When Hf on Ir's site at the 1/2⟨110⟩ edge dislocation in Ir (Fm-3m) (Burgers vector 1/2⟨110⟩, line along ⟨112⟩, glide plane (111), one defect per 9.4 Å of line) is calculated with PBEsol, the dNN(Hf) in the bulk is 2.73 angstrom and the Löwdin partial charge of Hf in bulk material is -0.13 e.
When the gas-phase dissociation InMe(tBu) → InMe + tBu is calculated with B2GP-PLYP-D3(BJ)//ωB97X-D3(BJ) (remark: not checked against measurements), the bond dissociation energy D_0 is 0.65 eV.